Calculations on triclinic KC2O4N5·2H2O (space group P1, No. 1) with r2SCAN+rVV10 yield an elastic constant (C24) of 4.3 GPa, an elastic constant (C25) of -0.7 GPa, an elastic constant (C26) of -7.0 GPa, an elastic constant (C34) of 11.3 GPa, an elastic constant (C35) of 2.1 GPa and an elastic constant (C36) of -10.7 GPa.
With DFT-r2SCAN, we obtain for cubic Ba4Sb6O19 (space group I23, No. 197) a mean Bader basin volume (Ba) of 24.6 Å³, a mean Bader basin volume (Sb) of 8.9 Å³ and a mean Bader basin volume (O) of 14.7 Å³.
Calculations on monoclinic Au4GeBi5 (space group C2/m, No. 12) with r2SCAN+rVV10 yield a calculated band gap of 0.00 eV.
Calculations on orthorhombic PdCuSbS3 (space group P2_12_12_1, No. 19) with DFT-r2SCAN yield a mean Bader basin volume (Cu) of 13.3 Å³, a mean Bader basin volume (Pd) of 18.1 Å³, a mean Bader basin volume (Sb) of 22.8 Å³ and a mean Bader basin volume (S) of 22.1 Å³.
With r2SCAN+rVV10 shifted to the HSE06 gap, we obtain for monoclinic TiK3Cl7 (space group Cm, No. 8) a refractive index at long wavelengths of 1.79, an electronic permittivity of 3.21, a refractive index at 589 nm of 1.87, a birefringence at long wavelengths of 0.037, a birefringence at 589 nm of 0.061 and a Abbe number of 11.
With r2SCAN+rVV10 shifted to the HSE06 gap, we obtain for orthorhombic Fe2K3Se4 (space group Pnma, No. 62) a refractive index at 589 nm (along a) of 2.28, a refractive index at 589 nm (along b) of 2.68 and a refractive index at 589 nm (along c) of 2.28.
With r2SCAN+U, we obtain for triclinic CuCaP2O7 (space group P-1, No. 2) a formation energy of -2.50 eV/atom.
With DFT-r2SCAN, we obtain for Sc2SnP (space group Cmcm) a mean interband ε2 from 800 to 2500 nm of 15.